First-principles data

When Al<sub>2</sub>Cu (space group C2/m) is calculated with GGA-PBE, the shortest nearest-neighbor distance is 2.613 Å.
We ran GGA-PBEsol on TiPdSi2 (space group P21/m) and found that its shortest nearest-neighbor distance is 2.327 Å.
We ran GGA-PBE on SiC (space group Cm) and found that its shortest nearest-neighbor distance is 1.537 Å.
When IrCoGeSi (space group P2<sub>1</sub>) is calculated with GGA-PBE, the shortest nearest-neighbor distance is 2.327 Å.
When Ni<sub>3</sub>Te<sub>2</sub> (space group P2<sub>1</sub>/m) is calculated with GGA-PBE, the shortest nearest-neighbor distance is 2.514 Å.
We ran GGA-PBEsol on a (001)-oriented surface of KCl (slab thickness = 12.5 Å) (remark: doubtful) and found that its shortest nearest-neighbor distance is 3.091 Å.
When Ti<sub>2</sub>SiGe (space group C2/m) is calculated with GGA-PBE, the shortest nearest-neighbor distance is 2.588 Å.
When PtCu<sub>6</sub> (space group C2/m) is calculated with GGA-PBE, the shortest nearest-neighbor distance is 2.529 Å.